DFT results

PBEsol run on cubic Cu (copper) (space group Fm-3m, no. 225), zinc as a solute on the (100) face, unreconstructed vicinal (9 -1 1) surface, steps along [011], terrace width 11.4 Å, one Zn per 7.6 Å of step length, relative to Zn substituting for a surface-layer Cu atom at the terrace center (remark: not checked against measurements) finished: site energy (in place of a step-edge Cu atom) = -0.02 eV, site energy (in place of a top-layer Cu atom at the step's foot) = 0.11 eV, site energy (attached to the step as an adatom, with the extra Cu atom at the bulk's energy) = 0.16 eV, site energy (as an adatom on the terrace, with the extra Cu atom at the bulk's energy) = 0.59 eV